{"formula": "H-doped Σ9 (221)[11̄0] symmetric tilt grain boundary in fcc Ir", "case": "areal solute density 1.13 atoms/nm²", "xc": "PBEsol", "remark": "the same calculation in r2SCAN missed its lab check", "minimum segregation energy over all sites, relative to the most stable bulk Ir site (negative if bound) [eV]": -0.82}